First-principles data

ωB97M-V//PBE0-D3(BJ) predicts that the gas-phase reaction Sc(hmds)3 → Sc(hmds)2 + hmds (hmds: bis(trimethylsilyl)amido) (remark: not checked against measurements) has a bond dissociation enthalpy at 298 K of 479.3 kJ/mol, a Gibbs energy of reaction at 298 K and 1 bar of 403 kJ/mol, a Gibbs energy of reaction at 500 K and 1 bar of 351 kJ/mol and a Gibbs energy of reaction at 700 K and 1 bar of 300 kJ/mol.

r2SCAN-D4//PBE0-D3(BJ) predicts that the gas-phase reaction BH2(CF3) → BH(CF3) + H (remark: not checked against measurements) has a bond dissociation enthalpy at 298 K of 427.3 kJ/mol.

r2SCAN-D4//PBE0-D3(BJ) gives the gas-phase reaction SbCl2 → SbCl + Cl a bond dissociation enthalpy at 298 K of 320.9 kJ/mol.

r2SCAN-D4//PBE0-D3(BJ) predicts that the gas-phase reaction Ti(OH)(OMe)3 → Ti(OMe)3 + OH (remark: not checked against measurements) has a bond dissociation enthalpy at 298 K of 450.5 kJ/mol.